crystal	space group	system	functional	remark	result
zinc-blende GeSi	F-43m, No. 216	arsenic-for-silicon substitution, Δμi = 0 for all elements, relative to the elemental phases	rev-vdW-DF2 with HSE06 band edges	not checked against measurements	formation energy for EF in the middle of the band gap 0.34 eV; lowest-formation-energy charge state at midgap 1 e
sellaite (magnesium fluoride)	-	hydrogen-for-fluorine substitution, Δμi = 0 for all elements, relative to the elemental phases	rev-vdW-DF2 with HSE06 band edges	not checked against measurements	formation energy for EF in the middle of the band gap 5.22 eV; lowest-formation-energy charge state at midgap 0.00 e
tetragonal rutile tin dioxide	-	interstitial sodium atom, Δμi = 0 for all elements, relative to the elemental phases	r2SCAN with HSE06 band edges	a lower state may be missing; not checked against measurements	formation energy for EF in the middle of the band gap -0.82 eV; lowest-formation-energy charge state at midgap 1 e
cubic SrTiO3	Pm-3m	Ni on Sr's site, with the pure elements as reservoirs	DFT-HSE06	a hybrid suits this metal reservoir poorly; not checked against measurements	formation energy for EF in the middle of the band gap 5.25 eV; lowest-formation-energy charge state at midgap 0.00 e; formation energy (charge +2, Fermi level at VBM) 3.91 eV; formation energy (charge +1, Fermi level at VBM) 4.21 eV; formation energy (charge 0, Fermi level at VBM) 5.25 eV; formation energy (charge -1, Fermi level at VBM) 8.21 eV
greenockite (cadmium sulfide)	-	interstitial chlorine atom, Δμi = 0 for all elements, relative to the elemental phases	rev-vdW-DF2 with HSE06 band edges	a lower state may be missing; not checked against measurements	formation energy for EF in the middle of the band gap 0.82 eV; lowest-formation-energy charge state at midgap -1 e
ScAl7N8	Cm	Ga on Sc's site, an ordered alloy, with the pure elements as reservoirs	r2SCAN with HSE06 band edges	not checked against measurements	formation energy for EF in the middle of the band gap 1.71 eV; lowest-formation-energy charge state at midgap 0.00 e
h-boron nitride	P6_3/mmc, No. 194	calcium-for-boron substitution, Δμi = 0 for all elements, relative to the elemental phases	rev-vdW-DF2 with HSE06 band edges	not converged with the cell's size; not checked against measurements	formation energy for EF in the middle of the band gap 5.08 eV; lowest-formation-energy charge state at midgap -1 e
zinc selenide	-	interstitial boron atom, Δμi = 0 for all elements, relative to the elemental phases	DFT-HSE06	a lower state may be missing; not checked against measurements	formation energy for EF in the middle of the band gap 4.06 eV; lowest-formation-energy charge state at midgap 1 e; formation energy (charge +3, Fermi level at VBM) 1.17 eV; formation energy (charge +1, Fermi level at VBM) 2.85 eV; formation energy (charge 0, Fermi level at VBM) 4.83 eV; formation energy (charge -1, Fermi level at VBM) 7.04 eV
2H-molybdenum disulfide	P6_3/mmc, No. 194	phosphorus-for-sulfur substitution, Δμi = 0 for all elements, relative to the elemental phases	r2SCAN+rVV10 with HSE06 band edges	not checked against measurements	formation energy for EF in the middle of the band gap 1.27 eV; lowest-formation-energy charge state at midgap -1 e
zinc-blende AlAs	F-43m	I on As's site, with the pure elements as reservoirs	r2SCAN with HSE06 band edges	not converged with the cell's size; not checked against measurements	formation energy for EF in the middle of the band gap 1.95 eV; lowest-formation-energy charge state at midgap 2 e
indium phosphide	-	interstitial fluorine atom, Δμi = 0 for all elements, relative to the elemental phases	rev-vdW-DF2 with HSE06 band edges	a lower state may be missing; not checked against measurements	formation energy for EF in the middle of the band gap -2.42 eV; lowest-formation-energy charge state at midgap -1 e
arsenic triselenide	C2/m, No. 12	interstitial sodium atom, Δμi = 0 for all elements, relative to the elemental phases	rev-vdW-DF2 with HSE06 band edges	a lower state may be missing; not checked against measurements	formation energy for EF in the middle of the band gap -1.19 eV; lowest-formation-energy charge state at midgap 1 e
CuAu-ordered AlGaAs2	-	gold-for-gallium substitution, chemically ordered alloy, elemental reservoirs (Δμi = 0 for all species)	DFT-HSE06	not checked against measurements	formation energy for EF in the middle of the band gap 2.32 eV; lowest-formation-energy charge state at midgap -1 e; formation energy (charge +1, Fermi level at VBM) 2.45 eV; formation energy (charge 0, Fermi level at VBM) 2.71 eV; formation energy (charge -1, Fermi level at VBM) 3.24 eV; formation energy (charge -2, Fermi level at VBM) 4.21 eV
4H-silicon carbide	-	sulfur-for-carbon substitution, Wyckoff position 2b, coordinated by 4 Si at an average distance of 1.88 Å, chemical potentials referenced to the elemental phases (Δμi = 0)	DFT-HSE06	not checked against measurements	formation energy for EF in the middle of the band gap 1.93 eV; lowest-formation-energy charge state at midgap 2 e; formation energy (charge +2, Fermi level at VBM) -1.21 eV
alpha-tellurium dioxide	-	magnesium-for-tellurium substitution, Δμi = 0 for all elements, relative to the elemental phases	rev-vdW-DF2 with HSE06 band edges	not checked against measurements	formation energy for EF in the middle of the band gap -2.98 eV; lowest-formation-energy charge state at midgap -2 e
indium arsenide	-	magnesium-for-indium substitution, Δμi = 0 for all elements, relative to the elemental phases	r2SCAN+rVV10 with HSE06 band edges	not checked against measurements	formation energy for EF in the middle of the band gap 0.05 eV; lowest-formation-energy charge state at midgap -1 e
tetragonal tin monoxide	-	barium-for-tin substitution, Δμi = 0 for all elements, relative to the elemental phases	rev-vdW-DF2 with HSE06 band edges	an unsure finite-size correction; not converged with the cell's size; not checked against measurements	formation energy for EF in the middle of the band gap -2.46 eV; lowest-formation-energy charge state at midgap 0.00 e
silicon	-	interstitial fluorine atom, Δμi = 0 for all elements, relative to the elemental phases	rev-vdW-DF2 with HSE06 band edges	a lower state may be missing; not checked against measurements	formation energy for EF in the middle of the band gap -1.71 eV; lowest-formation-energy charge state at midgap 1 e
α-GeSe	Pnma	interstitial N, with the pure elements as reservoirs	DFT-HSE06	a lower state may be missing; not checked against measurements	formation energy for EF in the middle of the band gap 2.17 eV; lowest-formation-energy charge state at midgap -1 e; formation energy (charge +1, Fermi level at VBM) 2.46 eV; formation energy (charge -1, Fermi level at VBM) 2.85 eV; formation energy (charge -3, Fermi level at VBM) 5.28 eV
indium antimonide	-	silicon-for-indium substitution, Δμi = 0 for all elements, relative to the elemental phases	rev-vdW-DF2 with HSE06 band edges	an unsure finite-size correction; not checked against measurements	formation energy for EF in the middle of the band gap 0.66 eV; lowest-formation-energy charge state at midgap 1 e
rutile TiO2	P42/mnm	Ga on Ti's site, with the pure elements as reservoirs	rev-vdW-DF2 with HSE06 band edges	not checked against measurements	formation energy for EF in the middle of the band gap 4.45 eV; lowest-formation-energy charge state at midgap -1 e
Ta3N5	Cmcm	Zr on Ta's site, on the 4c site with 6 N neighbours at a mean 2.08 Å, with the pure elements as reservoirs	rev-vdW-DF2 with HSE06 band edges	not checked against measurements	formation energy for EF in the middle of the band gap -0.49 eV; lowest-formation-energy charge state at midgap -1 e
rhombohedral Sb2Te3	R-3m	I on Te's site, on the 6c site with 3 Sb neighbours at a mean 3.00 Å, with the pure elements as reservoirs	rev-vdW-DF2 with HSE06 band edges	an unsure finite-size correction; not checked against measurements	formation energy for EF in the middle of the band gap 0.10 eV; lowest-formation-energy charge state at midgap 1 e
aluminum antimonide	-	beryllium-for-aluminum substitution, Δμi = 0 for all elements, relative to the elemental phases	rev-vdW-DF2 with HSE06 band edges	not checked against measurements	formation energy for EF in the middle of the band gap 0.41 eV; lowest-formation-energy charge state at midgap -1 e
α-molybdenum ditelluride	-	phosphorus-for-molybdenum substitution, Δμi = 0 for all elements, relative to the elemental phases	rev-vdW-DF2 with HSE06 band edges	not checked against measurements	formation energy for EF in the middle of the band gap 2.73 eV; lowest-formation-energy charge state at midgap -1 e
corundum (alumina)	-	strontium-for-aluminum substitution, Δμi = 0 for all elements, relative to the elemental phases	r2SCAN with HSE06 band edges	not converged with the cell's size; not checked against measurements	formation energy for EF in the middle of the band gap 4.67 eV; lowest-formation-energy charge state at midgap -1 e
o-hafnium oxide	Pca2_1, No. 29	interstitial cobalt atom, Δμi = 0 for all elements, relative to the elemental phases	r2SCAN with HSE06 band edges	a lower state may be missing; not checked against measurements	formation energy for EF in the middle of the band gap 3.22 eV; lowest-formation-energy charge state at midgap 1 e
2H-molybdenum diselenide	-	niobium-for-molybdenum substitution, Δμi = 0 for all elements, relative to the elemental phases	rev-vdW-DF2 with HSE06 band edges	not checked against measurements	formation energy for EF in the middle of the band gap -0.97 eV; lowest-formation-energy charge state at midgap -1 e
gallium arsenide	-	interstitial nickel atom, Δμi = 0 for all elements, relative to the elemental phases	r2SCAN with HSE06 band edges	a lower state may be missing; not checked against measurements	formation energy for EF in the middle of the band gap 1.64 eV; lowest-formation-energy charge state at midgap 0.00 e
zirconium silicate	I4_1/amd, No. 141	iridium-for-zirconium substitution, Δμi = 0 for all elements, relative to the elemental phases	r2SCAN with HSE06 band edges	not checked against measurements	formation energy for EF in the middle of the band gap 12.05 eV; lowest-formation-energy charge state at midgap -1 e
alpha-silicon nitride	-	palladium-for-silicon substitution, substitutional on Wyckoff site 6c, surrounded by 4 nitrogen atoms at a mean 1.74 Å, atoms taken from and returned to the pure elements	rev-vdW-DF2 with HSE06 band edges	not checked against measurements	formation energy for EF in the middle of the band gap 7.38 eV; lowest-formation-energy charge state at midgap -1 e
trigonal Te	P3121	Si on Te's site, with the pure elements as reservoirs	DFT-HSE06	an unsure finite-size correction; not checked against measurements	formation energy for EF in the middle of the band gap 0.86 eV; lowest-formation-energy charge state at midgap -2 e; formation energy (charge -2, Fermi level at VBM) 1.58 eV